Computed values

MoBa3N3 (space group P63/m, No. 176), species: O2 / r²SCAN / exothermicity of the O2 uptake reaction 11.16 eV per molecule / gravimetric O2 uptake in the first step 1.1 %
iron tetraboride (space group Pnnm, No. 58), species: O2 / r²SCAN / exothermicity of the O2 uptake reaction 10.54 eV per molecule / gravimetric O2 uptake in the first step 8.1 %
spinel magnesium chromite, species: O2, start: crystal / r²SCAN+U / exothermicity of the O2 uptake reaction 1.11 eV per molecule / gravimetric O2 uptake in the first step 16.6 %